Simulation summary

| Compound | Case | Functional | Remark | Result |
|---|---|---|---|---|
| Hf(NMe2)4 adsorbed on fluorinated bixbyite In2O3(111), with 3.4 bridging F per nm² | coverage 0.56 per nm², intact | r²SCAN+rVV10 | a bond of the surface opens | min. d(N–In), adsorbate N to surface In 2.26 Å; min. d(Hf–F), adsorbate Hf to surface F 2.24 Å; min. d(Hf–O), adsorbate Hf to surface O 2.19 Å; largest change in hafnium-nitrogen bond length on adsorption 0.261 Å; largest change in carbon-nitrogen bond length on adsorption 0.034 Å; largest change in carbon-hydrogen bond length on adsorption -0.011 Å |
| NH3 adsorbed on bare InP(110) | coverage 0.68 per nm², intact | r²SCAN+rVV10 | - | min. d(N–In), adsorbate N to surface In 2.33 Å; largest change in nitrogen-hydrogen bond length on adsorption 0.009 Å |